Task: estimate the PET-OMAD-S (machine-learned potential) result for L12 Pt₃In (Pm3̄m) (+2.25% uniaxial strain along [111]) (remark: without LO-TO splitting).
Answer: top optical phonon 184 cm-1

Q: What does SevenNet-l3i5 (machine-learned potential) give for Ca₂Cu₃Sn (R3̄m)?
A: The bulk modulus is 62 GPa.

Task: estimate the r²SCAN result for GdMoN₃ (Cmcm).
Answer: lowest optical phonon at the zone centre (negative if imaginary) 86.14 cm⁻¹

Q: What does PET-MAD-S 1.6 (machine-learned potential) give for CuHg₂AlSe₄ (I4̄)?
A: The bulk modulus is 56 GPa.

Task: estimate the OFR2 result for Ti3MoIr2 (Cmmm).
Answer: volume 14.8 Å³/atom

Q: What does MACE-MPA-0 (machine-learned potential) give for Ti₂NbC (C2/m) (remark: without LO-TO splitting)?
A: The top optical phonon is 599 cm-1.

Q: What does r²SCAN give for Ag₃NbS₂TeSe (Cm) (-2% biaxial strain in the (001) plane)?
A: The volume is 28.4 Å³/atom.

Q: What does optPBE-vdW give for PtCuAl (Imm2)?
A: The density of states within about 0.2 eV of the Fermi level is 0.299 states/eV per atom, the mean Fermi velocity is 9.141 10⁵ m/s, the Drude plasma energy (mean over directions) is 7.069 eV and the resistivity times mean free path, ρλ (mean over directions) is 9.471 10⁻¹⁶ Ω m².